DFT results

[DFT (r2SCAN)] Mo(110), with half a layer of O in threefold hollows (2×1), then modified (added Cl: 3.6 per nm²), recoil ejection of Cl from the surface, outermost Cl atom with 3 Cl-Mo bonds to the surface, recoil along the outward surface normal, 1.12 nm² cell, 0 K: mean Cl-Mo bond length between it and the substrate before the kick = 2.56 Å, QTAIM charge of the kicked Cl atom prior to the kick = -0.51 e, mean partial charge from Bader analysis on the molybdenum attached to it before momentum transfer = 0.57 e